Simulation summary

Within r2SCAN meta-GGA, Au4Ga3Bi3 (#156) (biaxial ε∥ = +0.5%, (0001) plane) is found to have an a-axis length of 4.476 Å, a c-axis lattice parameter of 13.59 Å, a volumetric mass density of 11.44 g/cc, a mean NN distance of 2.735 Å, a shortest Bi nearest-neighbour distance of 2.857 Å and a largest Bi–ligand distance in the first coordination shell of 3.034 Å.
RhAlCu2 (Pmm2) (-3% biaxial strain in the (001) plane) was studied in HSE06 hybrid DFT, where its mean atomic volume equals 12.6 Å³ per atom.
Within SCAN, Sn7SiC4 (#156) is found to have an electronic DOS in a window of about ±0.4 eV centered on the Fermi energy of 0.275 states/eV per atom.
Zr3NbAl2C2 (P3m1) was studied in DFT (PBEsol), where its compression modulus equals 144 GPa.
Within HSE06+D3, C6H8B2Te4 (#2) (under 1 GPa) is found to have a largest Te–ligand distance in the first coordination shell of 1.668 Å and a ΔV/V0 of -12.14 %.
CsKCu2C4 (#123) (biaxial ε∥ = +1%, (001) plane) was studied in DFT (PBEsol), where its strain-induced change in total energy equals 0.458 meV/atom and its mean biaxial stress (tension positive) equals 0.390 GPa.
Ga3PAsSb (#156) (+2% [0001] uniaxial strain) was studied in r2SCAN meta-GGA, where its mean transverse normal strain equals -0.345 %.
Within TM, Sr2LuFeO6 (#225) (biaxial ε∥ = -2%, (001) plane) (remark: not the ground state) is found to have a largest atomic spin magnetic moment of 2.311 Bohr magnetons.
Within DFT (PBEsol), AcCd2BiO6 (R3) is found to have a calculated direct band gap of 0.842 eV.
Within optB86b-vdW, Ti2Nb2C3 (#166) is found to have an electronic DOS in a window of about ±0.2 eV centered on the Fermi energy of 0.483 states/eV per atom.
Y9Al3SO2 (#164) (+1.5% [0001] uniaxial strain) was studied in DFT (PBEsol), where its electronic DOS in a window of about ±0.4 eV centered on the Fermi energy equals 0.603 states/eV per atom, its strain-induced change in total energy equals 1.606 meV/atom and its uniaxial stress σ (positive in tension) equals 1.474 GPa.
Within LAK, Zr6FeBi2 (#189) is found to have an electronic DOS in a window of about ±0.2 eV centered on the Fermi energy of 0.848 states/eV per atom.